According to HSE06, the yttrium–lanthanum complex (Y_Hf–La_Hf) in polar orthorhombic HfO₂ (No. 29) (charge -1, spin 1/2, about C1 symmetry, nucleus: Hf with 7 O at 2.04 to 2.25 Å, 4.07 Å from the atom with the most spin) (remark: this charge is never the stable one; the electron may be partly the host's own) has a net spin on the atom (in its Voronoi cell) of 0.008 electrons, a net p spin on the atom (in its PAW sphere) of 0.002 electrons and a net d spin on the atom (in its PAW sphere) of 0.004 electrons.